DFT results

| formula | case | method | remark | stable charge state at the VBM of Al$_{0.25}$Ga$_{0.75}$N [e] | charge state with the lowest formation energy for E$_{F}$ at the CBM of Al$_{0.25}$Ga$_{0.75}$N [e] |
|---|---|---|---|---|---|
| N DB with two Si back bonds near the Si$_{3}$N$_{4}$/Al$_{0.25}$Ga$_{0.75}$N interfaces on the polar faces | 3.3 Å into the amorphous Si3N4 from interface 1, the metal face, (0001), of Al0.25Ga0.75N against Si3N4 | HISS | one site in one model; shallow levels aren't counted; the defect moves or rebonds away from this site | 1 | -1 |